According to r2SCAN, an Li atom dissolved interstitially in amorphous W2N (inserted into the largest voids, then relaxed, average over sites) (remark: not checked against measurements; a learned potential made the glass; the glass settled further at some sites) has a solution energy (against bulk Li) of -0.99 eV.
At the HSE06-D3(BJ)//r²SCAN+rVV10 level, MoO2Cl2 adsorbed on a full inhibitor layer of (dimethylamino)trimethylsilane (bound by SiMe3(NMe2) + H* → SiC3H9* + C2H7N; 2.8 per nm²), less one molecule per cell, on amorphous SiO2 with 4.1×10¹⁴ OH/cm² (supercell area of 1.45 nm²) (remark: not checked against measurements; one patch of a glass that a learned potential made; the slab has a lower form) shows a molecular adsorption energy (negative if bound) of -0.57 eV.
At the ωB97M-V//PBE0-D3(BJ) level, the gas-phase reaction Ba(NEt2)2 → BaH(NEt2) + EtN=CHMe (remark: not checked against measurements) shows a reaction enthalpy at 298 K of 153.3 kJ/mol, a Gibbs energy of reaction at 298 K and 1 bar of 97 kJ/mol, a Gibbs energy of reaction at 500 K and 1 bar of 55 kJ/mol and a Gibbs energy of reaction at 700 K and 1 bar of 13 kJ/mol.
At the PBE0-D3(BJ)//ωB97X-D3(BJ) level, the gas-phase oxidative addition Ir(CH2CHCH2)(CO)2 + NH3 → IrH(CH2CHCH2)(NH2)(CO)2 (remark: the same calculation in ωB97M-V missed its lab check on transition metals' reaction enthalpies; a species has a lower, rearranged form) shows a reaction enthalpy at 298 K of 46.6 kJ/mol.
At the RPBE//rev-vdW-DF2 level, the reaction Ta(NH2)Br5* → Ta(HBr)(NH)Br4* on N-terminated ε-TaN(10-11) (remark: this method puts whole depositions too far uphill) shows a reaction energy (each species adsorbed separately) of 1.51 eV.
At the PBE0-D3(BJ)//ωB97X-D3(BJ) level, gaseous BMe3(PH3) (name: trimethyl(phosphine)boron) (remark: not checked against measurements) shows a vertical ionization energy of 9.61 eV and an adiabatic ionization energy of 8.57 eV.
According to ωB97X-D3(BJ), gaseous ZnCl(O2CH)⁻ (doublet, anion of: chloro(formato)zinc) has a Zn-Cl distance of 2.279 Å, a Zn-O distance (center to ligand) of 2.229 Å, a Cl-Zn-O angle of 108 degrees and a O-Zn-O angle of 60 degrees.
According to HISS, a Si(N) center in β-Si3N4 (N site with 3 Si ligands, mean bond length 1.73 Å, net spin moment 1 μB when the charge is 0 and 0 μB when it is -1, metastable geometry at charge -1) (remark: one charge is never the lowest (negative U); such values missed their lab check) has an emission width at 0 K (electron capture at charge 0) of 0.61 eV and an emission width at 0 K (hole capture at charge -1) of 0.60 eV.